Within PET-OMat-S (machine-learned potential), Al3GaSb4 (space group P-43m) is found to have an E_f of -0.14 eV/atom.
When Cu2Al (γ) is measured, the formation enthalpy is -68.9 kJ/mol. Cu2Al (space group P21/m) was studied in DFT-r2SCAN, where its E_f equals -0.19 eV/atom.
Within DFT-HSE06, CaPtBr6 (space group R-3) is found to have an E_f of -1.04 eV/atom.
trigonal Hf₃CN₂ (space group P-3m1) was studied in DFT-PBEsol (remark: doubtful: two programs disagree under PBEsol), where its E_f equals -1.63 eV/atom.
Within DFT-HSE06, tetragonal La₂Pd₂PSbO₂ (space group P4mm) is found to have an E_f of -2.01 eV/atom.
cubic ZrCu₂Hg (space group Fm-3m) was studied in RPA@r2SCAN, where its E_f equals -0.20 eV/atom.
Within DFT-HSE06, monoclinic BaSrPtCl (space group P2₁/m) is found to have an E_f of -1.47 eV/atom.
Within MACE-MPA-0 (machine-learned potential), monoclinic Ag₂Cu₃Al₂ (space group C2/m) is found to have an E_f of -0.11 eV/atom.